Compound, Space group, System, Theory, Remark, Result
diamond cubic Si, Fd-3m, "C on Si's site next to N on Si's site, in its lowest form at each charge", r2SCAN, -, "lowest principal value of the elastic dipole tensor for q = -1, EF = E_VBM (positive = expansive) -32.4 eV; middle eigenvalue of the elastic dipole tensor, charge state -1, EF at the valence band maximum (positive for lattice expansion) -32.4 eV; maximum principal elastic dipole, charge -1, EF − E_VBM = 0 (positive for expansion) -3.6 eV"
orthorhombic nickel monosilicide, Pnma, molybdenum substitutional on nickel (Mo_{Ni}), r2SCAN, not checked against measurements, "lowest principal elastic dipole moment (positive sign: defect expands the lattice) 5.6 eV; second-largest principal component of the elastic dipole tensor (positive if the defect expands the lattice) 9.7 eV; P1 (elastic dipole principal values ordered P1 ≥ P2 ≥ P3, positive for dilatation of the crystal) 12.5 eV"
C (carbon), Fd-3m, "substitutional sulfur (S_{C}), in its lowest form at each charge", r2SCAN, -, minimum principal component of the elastic dipole tensor for q = 0 (positive = expansive) -1.2 eV; middle principal value of the elastic dipole tensor Pij at q = 0 (positive = expands the crystal) 14.7 eV; maximum eigenvalue of the elastic dipole tensor Pij for q = 0 (positive = expansive) 59.1 eV
BN (boron nitride), F-43m, "zirconium at an interstitial site (Zr_{i}), in the lowest form on its migration path", PBEsol, not checked against measurements, "lowest principal value of the elastic dipole tensor for q = +2, EF = E_VBM (positive = expansive) 47.1 eV; middle eigenvalue of the elastic dipole tensor, charge state +2, EF at the valence band maximum (positive for lattice expansion) 60.5 eV; maximum principal elastic dipole, charge +2, EF − E_VBM = 0 (positive for expansion) 85.3 eV"
hexagonal La2O3, P-3m1, "B on La's site next to a vacancy of La, in the lowest form on its migration path", PBEsol, a rival form or path lies close; not checked against measurements, "lowest principal value of the elastic dipole tensor for q = -3, EF = E_VBM (positive = expansive) 2.1 eV; middle eigenvalue of the elastic dipole tensor, charge state -3, EF at the valence band maximum (positive for lattice expansion) 9.2 eV; maximum principal elastic dipole, charge -3, EF − E_VBM = 0 (positive for expansion) 14.4 eV"
wurtzite gallium(III) nitride, -, "ruthenium substitutional on gallium (Ru_{Ga}), in its lowest form at each charge", HSE06, not checked against measurements, "lowest principal value of the elastic dipole tensor for q = +1, EF = E_VBM (positive = expansive) 0.9 eV; middle eigenvalue of the elastic dipole tensor, charge state +1, EF at the valence band maximum (positive for lattice expansion) 4.6 eV; maximum principal elastic dipole, charge +1, EF − E_VBM = 0 (positive for expansion) 4.6 eV"
4H-carborundum, -, "fluorine-vacancy pair (F_{C}–Vac_{Si}), in its lowest form at each charge", HSE06, not checked against measurements, minimum principal component of the elastic dipole tensor for q = 0 (positive = expansive) 0.9 eV; middle principal value of the elastic dipole tensor Pij at q = 0 (positive = expands the crystal) 6.4 eV; maximum eigenvalue of the elastic dipole tensor Pij for q = 0 (positive = expansive) 8.2 eV
rutile stannic oxide, P4_2/mnm, "yttrium substitutional on tin (Y_{Sn}), in its lowest form at each charge", HSE06, the supercell may bias an open shell's anisotropy; not checked against measurements, "lowest principal value of the elastic dipole tensor for q = +1, EF = E_VBM (positive = expansive) 6.8 eV; middle eigenvalue of the elastic dipole tensor, charge state +1, EF at the valence band maximum (positive for lattice expansion) 18.6 eV; maximum principal elastic dipole, charge +1, EF − E_VBM = 0 (positive for expansion) 20.6 eV"
beta-Si3N4, P63/m, "Zn on Si's site, in its lowest form at each charge", DD-r2SCAN, the supercell may bias an open shell's anisotropy; not checked against measurements, "lowest principal value of the elastic dipole tensor for q = -1, EF = E_VBM (positive = expansive) 11.5 eV; middle eigenvalue of the elastic dipole tensor, charge state -1, EF at the valence band maximum (positive for lattice expansion) 14.1 eV; maximum principal elastic dipole, charge -1, EF − E_VBM = 0 (positive for expansion) 19.2 eV"
monoclinic hafnium dioxide, P2_1/c, "rhenium substitutional on hafnium (Re_{Hf}), in its lowest form at each charge", HSE06, the supercell may bias an open shell's anisotropy; not checked against measurements, "lowest principal value of the elastic dipole tensor for q = +1, EF = E_VBM (positive = expansive) -9.8 eV; middle eigenvalue of the elastic dipole tensor, charge state +1, EF at the valence band maximum (positive for lattice expansion) -7.1 eV; maximum principal elastic dipole, charge +1, EF − E_VBM = 0 (positive for expansion) -4.7 eV"
wurtzite aluminium nitride, -, "lithium-hydrogen pair (Li_{Al}–H_{i}), in its lowest form at each charge", HSE06, not checked against measurements, minimum principal component of the elastic dipole tensor for q = 0 (positive = expansive) 5.8 eV; middle principal value of the elastic dipole tensor Pij at q = 0 (positive = expands the crystal) 8.4 eV; maximum eigenvalue of the elastic dipole tensor Pij for q = 0 (positive = expansive) 9.1 eV
monoclinic gallia, -, "fluorine-magnesium pair (F_{O}–Mg_{Ga}), in its lowest form at each charge", HSE06, the supercell may bias an open shell's anisotropy; not checked against measurements, "lowest principal value of the elastic dipole tensor for q = +1, EF = E_VBM (positive = expansive) 3.3 eV; middle eigenvalue of the elastic dipole tensor, charge state +1, EF at the valence band maximum (positive for lattice expansion) 6.2 eV; maximum principal elastic dipole, charge +1, EF − E_VBM = 0 (positive for expansion) 7.5 eV"